First-principles data

According to hybrid DFT (HSE06), the S_O–Mg_Hf pair in monoclinic hafnium dioxide (charge -1, spin 1/2, on the O site with 3 Hf at a mean 2.08 Å, about C1 symmetry, nucleus: Hf with 6 O at 2.09 to 2.22 Å and 1 S at 2.47 Å, 2.47 Å from the atom with the most spin) (remark: this charge is never the stable one; the isotropic part lacks core polarization) has a ¹⁷⁷Hf principal hyperfine coupling constant (smallest in magnitude) of -13.9 MHz, a ¹⁷⁷Hf A-tensor eigenvalue of intermediate magnitude of -14.1 MHz and a hafnium-177 hyperfine interaction tensor eigenvalue farthest from zero of -15.8 MHz.